| Crystal | Space group | Case | Method | Remark | Result |
|---|---|---|---|---|---|
| L12 TaRh3 | Pm-3m, No. 221 | (111) surface plane, film 17.8 angstroms in thickness | vdW-DF3-opt1 | - | vacuum work function 5.18 eV |
| tetragonal CaPdMnGe2 | I-4m2, No. 119 | (100) surface plane, film 6.2 angstroms in thickness | PBEsol+DMFT | - | largest screened d-shell local moment in the paramagnetic phase 3.582 μB; maximum short-time (τ = 0) d-shell moment 3.704 μB |
| orthorhombic Pb8Se5STe2 | F222, No. 22 | - | HSE06 hybrid DFT | doubtful: the cell's symmetry or starting geometry may have kept it from a lower structure | formation energy referenced to the Fmmm phases of Pb4Se3Te and Pb4S3Te 3.392 meV/atom |
| tetragonal MgAg2SiS4 | I-42m, No. 121 | (100) surface plane, film 13.7 angstroms in thickness | HSEsol | - | computed min. direct gap 2.170 eV |
| rhombohedral La3InO | R-3m, No. 166 | Tl_{In} center, 1-in-7 replacement | HSE06 hybrid DFT | - | substitution energy E_sub 0.25 eV |
| MgZnIn2As2Se2 | Pm | - | r2SCAN meta-GGA | - | formation energy referenced to the R3m phases of ZnInAsSe and MgInAsSe 3.013 meV/atom |
| rhombohedral InGa5Sb6 | R3, No. 146 | neutral In_{Ga} center (site 2 of 3), supercell of 24 atoms | HSEsol+SOC | - | computed energy separation between the highest filled and lowest empty states 0.116 eV |
| orthorhombic Ti5Ir6Zn | Immm, No. 71 | (001) surface plane, film 6.2 angstroms in thickness | r2SCAN meta-GGA | - | surface formation energy 2.59 J/m2 |